DFT results

At the DFT (r2SCAN) level, an O atom (bonded to 3 In; 3.81 Å from the defect) (the lower in coupling of 2 such) at interstitial H (charge -1; as a hydroxyl; nearest metals In at 2.6 Å, In at 2.7 Å, In at 2.8 Å, In at 2.8 Å and In at 3.1 Å) in amorphous form of In<sub>2</sub>O<sub>3</sub> (remark: such values missed their lab check; a learned potential made the glass; it may ionize in a larger cell; metals trap two of the electrons, and in HSE06 such forms are almost never as stable as charge +1; includes a lasting rearrangement of the glass) shows a quadrupole coupling C_Q of ¹⁷O of 3.31 MHz and a field-gradient asymmetry η of 0.32.
At the ωB97M-V//ωB97X-D3(BJ) level, the gas-phase dissociative electron attachment e⁻ + InHEt → InH⁻ + C2H5 (remark: not checked against measurements) shows a thermochemical threshold energy at 0 K of 0.66 eV.
At the DFT (r2SCAN) level, an In atom (bonded to 6 O; 3.76 Å from the defect) at an O vacancy holding one H (charge +1; as H on metal; the missing O was bonded to 1 In, 1 Ga and 1 Zn; nearest metals Zn at 1.7 Å, In at 2.1 Å, Ga at 2.5 Å, Ga at 3.0 Å and Zn at 3.6 Å) in amorphous In-Ga-Zn oxide (In:Ga:Zn = 2:1:1) (remark: not checked against measurements; a learned potential made the glass; includes a lasting rearrangement of the glass; without the cell's charged background, about 0.2 eV higher per unit of positive charge; with the core hole its sign may differ) shows an initial-state In 1s binding-energy shift (relative to its element's mean in the defect-free film) of 0.11 eV and an initial-state In 1s binding-energy shift (relative to the same atom without the defect) of 0.27 eV.
At the HSE06 on r2SCAN geometries level, crystalline InGaZnO<sub>4</sub> (R3m) at a substitutional Ta doping level of 3.1×10²¹/cm³ (Zn-site fraction 25%) (gallium and zinc occupying different crystal layers, neutral dopant superlattice, r2SCAN cell parameters of the undoped host, site symmetry m (C<sub>s</sub>), SOC excluded) (remark: not checked against measurements; another form is close in energy, and other methods may prefer it) shows a Fermi level above the conduction band edge (undoped host with as many electrons in rigid bands) of 2.748 eV and a density of states at the Fermi level (undoped host with as many electrons in rigid bands) of 5.3e+21 per eV per cm³.
According to HSE06 on r2SCAN geometries, an In atom (bonded to 5 O; 3.67 Å from the defect) at an O vacancy holding two H (charge 0; as two H on metals; the missing O was bonded to 3 In and 1 Ga; nearest metals Ga at 1.8 Å, In at 2.3 Å, In at 2.7 Å, In at 2.7 Å and In at 3.4 Å) in a-In–Ga–Zn–O with cation ratio In:Ga:Zn = 3:1:1 (remark: such values missed their lab check, which had only other elements; a learned potential made the glass) has a quadrupole coupling C_Q of ¹¹⁵In of -321 MHz.
According to DFT (r2SCAN), Ga at a substitutional site paired with P at a substitutional site in germanium (at the measured lattice, charge 0, C3v symmetry, atom: the defect's P, with 3 Ge and 1 Ga as neighbours) has a single-atom (Einstein) wavenumber (stiffest axis, with all other atoms held) of 310 cm-1, a single-atom (Einstein) wavenumber (middle axis, with all other atoms held) of 310 cm-1 and a single-atom (Einstein) wavenumber (softest axis, with all other atoms held) of 309 cm-1.
According to PBE0-D3(BJ)//ωB97X-D3(BJ), the gas-phase EI fragmentation pathway ZrO<sub>2</sub> + e⁻ → ZrO + O⁺ + 2e⁻ (remark: not checked against measurements; a ground state's spin is unsure) has a thermochemical threshold energy at 0 K of 20.22 eV.
At the HSE06 on r2SCAN geometries level, an O atom (bonded to 2 In and 1 Ga at 1.84 to 2.08 Å) in InGaZnO<sub>4</sub> (amorphous, low density, 4.75 g/cm³) (quenched sample no. 2, free of defects) (remark: such values missed their lab check; a learned potential made the glass) shows a quadrupole coupling C_Q of ¹⁷O of 5.02 MHz.
According to r2SCAN+rVV10, a Ru atom (in C7H5O2Ru; bonded to 7 C, and to O of the surface) of the adsorbed product of the step O-H* + RuCpEt(CO)2 → O-Ru(C5H5)(CO)2* + C2H6 on (101) face of alpha-cristobalite SiO<sub>2</sub> carrying 4.9 hydroxyls per square nanometre as single silanols (adsorption density 0.61 nm⁻²) (remark: the product may have lower forms) has a shortest bond length Ru-C of 1.86 Å, a longest bond length Ru-C of 2.31 Å, a bond length Ru-O (to the surface) of 2.08 Å and a height above the adsorbate-free surface's top heavy atom of 1.5 Å.
According to DFT (r2SCAN), an O atom (bonded to 2 In and 1 Zn; 2.83 Å from the defect) at interstitial H (charge -1; as H on metal; nearest metals In at 1.8 Å, In at 2.1 Å, Ga at 2.9 Å, In at 3.0 Å and Ga at 3.4 Å) in a-In–Ga–Zn–O with cation ratio In:Ga:Zn = 2:3:1 (remark: not checked against measurements; a learned potential made the glass; usually not the lowest form at this charge; without the cell's charged background, about 0.2 eV higher per unit of positive charge; with the core hole its sign may differ) has an initial-state O 1s binding-energy shift (relative to its element's mean in the defect-free film) of -0.54 eV and an initial-state O 1s binding-energy shift (relative to the same atom without the defect) of -0.11 eV.
At the PBEsol on r2SCAN geometries level, Sn on Ti's site at the I2 stacking fault on (0001) in Ti (space group P63/mmc) (remark: not checked against measurements) shows a segregation energy (on the site nearest the fault plane, negative if bound) of -0.387 eV.
According to transition-state theory on r2SCAN-D4//PBE0-D3(BJ), the gas-phase reaction BH2(CF3) → BH + CHF3 (remark: not checked against measurements; the program warned about an electronic state) has a log10 of the high-pressure rate constant in s⁻¹ (200 °C) of -28.9, a log10 of the high-pressure rate constant in s⁻¹ (300 °C) of -21.5 and a log10 of the high-pressure rate constant in s⁻¹ (400 °C) of -16.3.
At the DFT (r2SCAN) level, wurtzite-structure GaN with 50% of its cation sites occupied by Gd (stress-free, Ga<sub>24</sub>Gd<sub>24</sub>N<sub>48</sub> SQS supercell, one configuration, monodomain) (remark: the same calculation in r2SCAN+rVV10 missed its lab check; uncertain, as one strain is very soft) shows a piezoelectric constant d33 of 35.9 pm/V, a piezoelectric constant d31 of -17.9 pm/V and a piezoelectric constant d15 of -2.1 pm/V.
According to DD-PBE0 on HSE06 geometries, interstitial O in 4H-carborundum (4H polytype, charge +1, spin 1/2, about Cs symmetry, nucleus: Si with 4 C at 1.86 to 1.89 Å, 4.41 Å from the atom with the most spin, mean of 2 alike) (remark: the isotropic part lacks core polarization) has an isotropic ²⁹Si hyperfine coupling a of -12.1 MHz and an axial ²⁹Si hyperfine coupling b (A∥ = a + 2b) of -1.51 MHz.
According to r2SCAN-D4//ωB97X-D3(BJ), the dissociation of an isolated TaOCl molecule into TaCl and O⁻ upon capture of a free electron (remark: not checked against measurements; a ground state's spin is unsure; lacks the spin-orbit correction) has a thermochemical threshold energy at 0 K of 7.16 eV.
According to DFT (r2SCAN), an In atom (bonded to 6 O at 2.13 to 2.35 Å) in a-In–Ga–Zn–O with cation ratio In:Ga:Zn = 3:1:2 (quenched sample no. 2, free of defects) (remark: such values missed their lab check, which had only other elements; a learned potential made the glass) has a quadrupole coupling C_Q of ¹¹⁵In of -143 MHz and a field-gradient asymmetry η of 0.41.